Computed values

DFT (PBEsol) predicts that CdZnSSe (space group R3m) has a lowest optical-branch frequency at the BZ center (negative for an imaginary mode) of 47.27 cm⁻¹.

DFT (PBEsol) gives WO3 (space group Pm-3m) (-1% biaxial strain in the (001) plane) (remark: doubtful) a lowest optical-branch frequency at the BZ center (negative for an imaginary mode) of -317.7 cm⁻¹.